Calculated properties

| crystal | symmetry | system | theory | computed band gap Eg [eV] |
|---|---|---|---|---|
| GaInNAs | Pmn2_1 | -3% (001) biaxial strain | HSE06 | 0.00 |
| LiScNiSn | F-43m | - | HSE06 | 0.66 |
| ordered Si0.5Sn0.5 | Imm2 | -1.5% strain applied along the [001] axis | HSE06 | 0.37 |
| Cs2CaMgP2 | P-4m2 | - | HSE06 | 2.13 |